{"compound": "Cs2RbNbOF5", "space_group": "I4mm, tetragonal", "system": "substitutional In on the Nb site (In_Nb), 1/4 substitution", "method": "HSE06", "remark": "doubtful: a missing or small moment may come from starting with too little spin, or none", "substitution energy [eV]": 1.1}
{"compound": "RbTlI2", "space_group": "R3m, rhombohedral", "system": "substitutional Pb on the Tl site (Pb_Tl), 1/7 substitution", "method": "PBEsol", "substitution energy [eV]": 1.6}
{"compound": "ZrVGe", "space_group": "I4/mmm, tetragonal", "system": "substitutional Hf on the vanadium site (Hf_V), 1/10 substitution", "method": "r2SCAN+SOC", "remark": "doubtful: it includes the strain energy of another functional's geometry", "substitution energy [eV]": 0.1}
{"compound": "InGa5Sb6", "space_group": "R3, rhombohedral", "system": "substitutional Se on the Sb site (Se_Sb) (site 4 of 4), 1/24 substitution", "method": "r2SCAN+SOC", "remark": "doubtful: it includes the strain energy of another functional's geometry", "substitution energy [eV]": 0.2}
{"compound": "KNa2PO3S", "space_group": "Cm", "system": "Cl substituting for S, 1 in 4", "method": "WC", "remark": "doubtful: it includes the strain energy of another functional's geometry", "substitution energy [eV]": 0.7}
{"compound": "6H-ZnS", "system": "substitutional Te on the Zn site (Te_Zn) (site 2 of 3), 1/24 substitution", "method": "LDA", "remark": "doubtful: it includes the strain energy of another functional's geometry", "substitution energy [eV]": 4.0}
{"compound": "GdAuCu4", "space_group": "F-43m, cubic", "system": "substitutional Fe on the Cu site (Fe_Cu), 1/16 substitution", "method": "r2SCAN", "remark": "doubtful: it includes the strain energy of another functional's geometry", "substitution energy [eV]": 0.9}
{"compound": "Y4As3Sb", "space_group": "Cmmm, orthorhombic", "system": "substitutional Ge on the Sb site (Ge_Sb), 1/4 substitution", "method": "PBEsol", "substitution energy [eV]": 0.9}
{"compound": "LaIr2Ga2", "space_group": "I4/mmm, tetragonal", "system": "substitutional Ge on the Ga site (Ge_Ga), 1/10 substitution", "method": "SG4", "remark": "doubtful: it includes the strain energy of another functional's geometry", "substitution energy [eV]": -0.5}
{"compound": "TaPd", "space_group": "P4/nmm, tetragonal", "system": "substitutional Sb on the Ta site (Sb_Ta), 1/16 substitution", "method": "r2SCAN+SOC", "substitution energy [eV]": 0.3}
{"compound": "Sc2Ru3Ni", "space_group": "R-3m, rhombohedral", "system": "substitutional Hf on the Sc site (Hf_Sc), 1/8 substitution", "method": "AM05", "remark": "doubtful: it includes the strain energy of another functional's geometry", "substitution energy [eV]": 0.0}
{"compound": "Y2S2Se", "space_group": "Immm, orthorhombic", "system": "substitutional Cl on the S site (Cl_S), 1/14 substitution", "method": "r2SCAN", "substitution energy [eV]": 0.5}